Calculated properties

At the r²SCAN+U level, MnCu2F8 (I-42m, No. 121) shows a heat of formation of -2.0 eV/atom.

At the r²SCAN+rVV10 level, InBiBa2Se5 (Cmc2_1, No. 36) shows a heat of formation of -1.5 eV/atom.

According to r2SCAN, Zn2LaPN4 (I-42m, No. 121) has a heat of formation of -0.9 eV/atom.

At the r²SCAN+U level, CrSO4F (C2/c, No. 15) shows a heat of formation of -2.0 eV/atom.

At the r²SCAN+U level, double perovskite IrCoLa2O6 shows a heat of formation of -2.5 eV/atom.

According to r2SCAN, Zn2CaF6 (P-31m, No. 162) has a heat of formation of -3.1 eV/atom.

At the r2SCAN level, Co2N (Pnnm, No. 58) shows a heat of formation of 0.2 eV/atom.

According to r2SCAN, Pd2Ni2Ti2ZrAs4 (Pm, No. 6) has a heat of formation of -0.8 eV/atom.

At the r2SCAN level, CuSrP2O7 (P2_1/c, No. 14) shows a heat of formation of -2.4 eV/atom.

At the r2SCAN level, double perovskite BiNaCs2F6 shows a heat of formation of -2.9 eV/atom.

According to r2SCAN, Tb2S3 (Pnma, No. 62) has a heat of formation of -2.4 eV/atom.

At the r²SCAN+U level, MoVF6 (R-3, No. 148) shows a heat of formation of -3.0 eV/atom.

At the r2SCAN level, FeMn2Sr8N8 (C2/m, No. 12) shows a heat of formation of -0.8 eV/atom.

At the r2SCAN level, Sr2MgH6 (P-3m1) shows a heat of formation of -0.5 eV/atom.

According to r2SCAN, YbO2H (P2_1/m, No. 11) has a heat of formation of -2.6 eV/atom.

According to r2SCAN, Ca3SiO4Br2 (P-1, No. 2) has a heat of formation of -3.0 eV/atom.

At the r²SCAN+rVV10 level, NiS2F2 (P-1, No. 2) shows a heat of formation of -1.2 eV/atom.

According to r2SCAN, La2MgO4 (I4/mmm) has a heat of formation of -3.4 eV/atom.

According to r2SCAN, Al3Ru2 (I4/mmm, No. 139) has a heat of formation of -0.8 eV/atom.

At the r²SCAN+rVV10 level, Pd(O2)F2 (P-1) shows a heat of formation of -0.9 eV/atom.

According to r2SCAN, CsAg3S2 (C2/m) has a heat of formation of -0.5 eV/atom.

At the r2SCAN level, stibiocolumbite (NbSbO4) shows a heat of formation of -2.3 eV/atom.

At the r2SCAN level, Pt2TlSe3 (P-3m1, No. 164) shows a heat of formation of -0.5 eV/atom.

At the r2SCAN level, ZrPbO3 (I4/mcm, No. 140) shows a heat of formation of -2.7 eV/atom.

At the r2SCAN level, SbP2O6F (C2/c, No. 15) shows a heat of formation of -2.1 eV/atom.

According to r2SCAN, NaH3Se2O6 (P2_1/c, No. 14) has a heat of formation of -1.1 eV/atom. When it is measured, the formation enthalpy is -1316.6 kJ/mol, or -1.1372 eV/atom (single crystal, 298.15 K, solution/reaction calorimetry).

At the r2SCAN level, ScNiP (Pnma) shows a heat of formation of -1.3 eV/atom.

At the r2SCAN level, Nb6Sr7O21 (R-3, No. 148) shows a heat of formation of -3.2 eV/atom.

According to r2SCAN, Mo3InSe3 (P6_3/m, No. 176) has a heat of formation of -0.5 eV/atom.

At the r2SCAN level, Na4TeO5 (P-1) shows a heat of formation of -1.7 eV/atom.

At the r2SCAN level, GaZn3GdBaO7 (P6_3mc, No. 186) shows a heat of formation of -2.4 eV/atom.

According to r2SCAN, CoBaN3 (C2/m, No. 12) has a heat of formation of -0.4 eV/atom.